First-principles data

* Al$_2$CdO$_4$ (Imma, orthorhombic): HSE03 bulk elastic modulus 197 GPa
* CuBS$_2$ (P2$_1$, monoclinic): r²SCAN hole eff. mass (directional harmonic avg.) 1.430 mₑ
* chalcostibite CuSbS$_2$ (Pnma, orthorhombic): HSE06+D3 energy at which optical absorption first reaches 10 per micrometre 2.455 eV, reflectance R at λ = 589 nm 33.99 %, optical constant n at 589 nm 3.787, imaginary part of the refractive index at 589 nm 0.185, optical constant n at 193 nm 2.148, imaginary part of the refractive index at 193 nm 1.710
* AgCNS (C2/c), +2.25% shear strain between [100] and [010]: evGW0@r2SCAN calculated direct gap E$_g$,dir 4.192 eV